DFT results

According to r2SCAN on HSE06 geometries, La on Zr's site next to Nb on Zr's site in monoclinic ZrO2 (P21/c) (charge -1, spin 1/2, about C1 symmetry) has a net spin magnetization summed over all La sites of 0.00 electrons, a net spin magnetization summed over all Nb sites of 0.71 electrons, a net spin magnetization summed over all O sites of 0.20 electrons and a net spin magnetization summed over all Zr sites of 0.08 electrons.

According to HSE06, the Si_La–Sr_La pair in hexagonal lanthanum oxide (P-3m1) (defect charge +1, electron spin 1/2, point symmetry ~C1) (remark: a lower, rearranged state exists) has a net spin magnetization summed over all La sites of 0.00 electrons, a net spin magnetization summed over all O sites of 1.00 electrons, a net spin magnetization summed over all Si sites of 0.00 electrons and a net spin magnetization summed over all Sr sites of 0.00 electrons.